Relaxed structures from a DFT study of B on C's site next to Be on C's site in C (Fd-3m)

They can include metastable forms, forms that only their symmetry keeps from distorting, and reference structures, such as a clean host or a free molecule. Many lattices were held, and may come from another functional. Learned potentials proposed many of the starting structures, and made any amorphous part.

A supercell with the defect (1 B, 1 Be and 214 C atoms, charge -1), relaxed in r2SCAN:
216
Lattice="0 0 10.6793 0 -10.6793 0 10.6793 0 0" pbc="T T T"
C 0.446 -10.239 0.447
C 7.564 -10.236 0.449
C 2.226 -8.456 0.445
C 9.342 -8.457 0.445
C 0.443 -6.676 0.442
C 4.002 -6.674 0.444
C 7.56 -6.674 0.447
C 2.224 -4.896 0.443
C 5.783 -4.894 0.445
C 9.343 -4.894 0.446
C 0.445 -3.117 0.444
C 4.004 -3.115 0.446
C 2.225 -1.337 0.445
C 4.001 -10.234 0.451
C 5.778 -8.453 0.451
C 7.565 -3.119 0.451
C 5.784 -1.336 0.45
C 9.346 -1.342 0.452
C 3.115 -9.346 1.335
C 6.674 -9.343 1.338
C 10.235 -9.345 1.334
C 1.334 -7.565 1.332
C 4.891 -7.563 1.336
C 8.454 -7.564 1.334
C 3.114 -5.784 1.333
C 6.672 -5.782 1.335
C 10.234 -5.785 1.332
C 1.335 -4.006 1.333
C 4.894 -4.004 1.336
C 8.454 -4.005 1.335
C 3.116 -2.225 1.336
C 6.675 -2.225 1.339
C 10.236 -2.229 1.336
C 1.338 -0.447 1.335
C 4.895 -0.445 1.339
C 8.455 -0.446 1.338
C 2.231 -10.235 2.22
C 5.786 -10.233 2.227
C 9.346 -10.235 2.225
C 0.447 -8.455 2.222
C 4.003 -8.453 2.222
C 7.564 -8.453 2.225
C 2.224 -6.674 2.222
C 5.782 -6.672 2.223
C 9.344 -6.673 2.222
C 0.445 -4.895 2.222
C 4.004 -4.894 2.224
C 7.565 -4.889 2.22
C 2.226 -3.115 2.224
C 5.785 -3.113 2.227
C 9.345 -3.117 2.222
C 0.448 -1.338 2.223
C 4.007 -1.335 2.227
C 7.566 -1.334 2.227
C 1.347 -9.347 3.103
C 4.891 -9.341 3.111
C 8.458 -9.341 3.117
C 3.116 -7.563 3.111
C 6.673 -7.557 3.11
C 10.234 -7.565 3.113
C 1.335 -5.784 3.111
C 4.894 -5.782 3.114
C 8.452 -5.772 3.103
C 3.116 -4.004 3.114
C 6.675 -4 3.115
C 10.236 -4.003 3.111
C 1.338 -2.225 3.114
C 4.897 -2.222 3.117
C 8.459 -2.229 3.11
C 3.119 -0.445 3.115
C 6.679 -0.44 3.12
C 10.241 -0.447 3.11
C 0.466 -10.232 3.985
C 4.008 -10.233 4.005
C 7.572 -10.228 4.01
C 2.232 -8.454 3.997
C 9.345 -8.454 4.005
C 5.776 -8.45 3.995
C 0.446 -6.674 4
C 4.003 -6.672 4.002
C 7.567 -6.653 3.985
C 2.225 -4.894 4.002
C 5.784 -4.889 4.003
C 9.346 -4.888 3.997
C 0.448 -3.117 4.002
C 4.007 -3.113 4.005
C 7.566 -3.112 4.005
C 2.231 -1.336 4.003
C 5.79 -1.33 4.009
C 9.349 -1.345 3.994
C 10.262 -9.359 4.874
C 3.118 -9.343 4.893
C 6.671 -9.323 4.89
C 1.344 -7.566 4.885
C 4.89 -7.558 4.893
C 8.44 -7.535 4.873
C 3.115 -5.782 4.892
C 6.671 -5.775 4.891
C 10.233 -5.775 4.885
C 1.338 -4.005 4.892
C 4.895 -4 4.894
C 8.455 -4.001 4.893
C 3.119 -2.225 4.894
C 6.679 -2.219 4.899
C 10.241 -2.23 4.892
C 8.477 -0.451 4.888
C 1.344 -0.448 4.891
C 4.901 -0.44 4.899
C 9.451 -10.284 5.734
C 7.517 -8.345 5.736
C 2.229 -10.235 5.783
C 5.791 -10.227 5.792
C 0.459 -8.454 5.765
C 4.006 -8.453 5.784
C 2.227 -6.674 5.78
C 5.766 -6.653 5.787
C 9.346 -6.66 5.765
C 0.446 -4.892 5.78
C 4.001 -4.889 5.784
C 7.564 -4.891 5.783
C 2.231 -3.119 5.784
C 5.786 -3.112 5.786
C 9.346 -3.114 5.784
C 0.466 -1.354 5.787
C 4.008 -1.334 5.786
C 7.572 -1.329 5.791
Be 8.295 -9.504 6.514
C 10.244 -7.554 6.622
C 1.336 -9.346 6.673
C 4.897 -9.341 6.677
C 3.115 -7.564 6.673
C 6.654 -7.536 6.66
C 1.339 -5.78 6.67
C 4.884 -5.773 6.672
C 8.453 -5.783 6.673
C 3.115 -4.005 6.673
C 6.674 -4.001 6.675
C 10.235 -4.005 6.673
C 1.347 -2.236 6.672
C 4.891 -2.228 6.678
C 8.458 -2.223 6.677
C 10.262 -0.466 6.66
C 3.118 -0.446 6.675
C 6.671 -0.449 6.696
C 0.459 -10.254 7.565
C 4.006 -10.235 7.566
C 2.225 -8.457 7.562
C 5.786 -8.454 7.565
C 0.452 -6.668 7.556
C 4.002 -6.673 7.564
C 7.546 -6.66 7.565
C 2.226 -4.894 7.563
C 5.778 -4.888 7.565
C 9.342 -4.895 7.562
C 0.447 -3.118 7.564
C 4.003 -3.117 7.565
C 7.564 -3.114 7.566
C 2.232 -1.342 7.565
C 5.776 -1.344 7.569
C 9.345 -1.335 7.565
C 7.518 -10.282 7.673
B 9.459 -8.339 7.68
C 6.654 -9.358 8.483
C 10.244 -9.397 8.464
C 3.115 -9.345 8.455
C 1.333 -7.568 8.45
C 4.893 -7.565 8.454
C 8.403 -7.552 8.466
C 3.113 -5.785 8.453
C 6.665 -5.775 8.453
C 10.231 -5.786 8.451
C 1.334 -4.007 8.454
C 4.891 -4.003 8.456
C 8.454 -4.005 8.455
C 3.116 -2.228 8.456
C 6.673 -2.23 8.461
C 10.234 -2.226 8.454
C 1.344 -0.455 8.452
C 8.44 -0.466 8.483
C 4.89 -0.446 8.461
C 2.227 -10.239 9.345
C 4.002 -8.455 9.346
C 2.223 -6.676 9.342
C 5.78 -6.674 9.345
C 0.443 -4.897 9.342
C 4.002 -4.895 9.344
C 7.56 -4.892 9.345
C 2.225 -3.117 9.344
C 5.782 -3.117 9.347
C 9.344 -3.118 9.346
C 0.446 -1.34 9.345
C 4.003 -1.337 9.347
C 9.346 -10.254 9.358
C 5.766 -10.232 9.365
C 0.452 -8.463 9.351
C 7.546 -8.453 9.358
C 9.336 -6.667 9.352
C 7.567 -1.354 9.365
C 1.339 -9.349 10.238
C 4.884 -9.347 10.246
C 8.453 -9.346 10.236
C 3.113 -7.565 10.233
C 6.665 -7.566 10.243
C 10.231 -7.568 10.232
C 1.333 -5.787 10.232
C 4.892 -5.784 10.234
C 8.451 -5.78 10.239
C 3.114 -4.006 10.234
C 6.672 -4.005 10.237
C 10.234 -4.007 10.234
C 1.335 -2.228 10.234
C 4.894 -2.225 10.237
C 8.452 -2.236 10.246
C 10.233 -0.455 10.243
C 3.115 -0.447 10.237
C 6.671 -0.448 10.243
